Formula; Case; Theory; Remark; ALD window start temperature (temperature scan 50 to 400 °C) [°C]
[RuCl2(CO)3]2 + HCOOH thermal ALD of Ru on an Ru(0001) substrate; doses: 10 Pa for 2 s then 100 Pa for 10 s, with 5 s purges; a mean-field microkinetic model on optB88-vdW//rev-vdW-DF2 (worse than guessing on published processes); "this model missed its lab check; the model has no sink for the precursor's carbon, so any that stays limits growth"; 250
thermal ALD of Rh on Rh(211) from Rh(C2H4)2Cp, then O3, then H2; doses: 10 Pa for 2 s then 100 Pa for 10 s then 100 Pa for 10 s, with 5 s purges; a mean-field microkinetic model on rev-vdW-DF2 (worse than guessing on published processes); "this model missed its lab check; every site acts as a step edge in the model; the precursor already loosens a ligand as it lands; the model has no sink for the precursor's carbon, so any that stays limits growth; saturation is unsure, as dense layers rebuild the surface; the precursor may go on decomposing, so the real window may end far lower; the film may be impure"; 125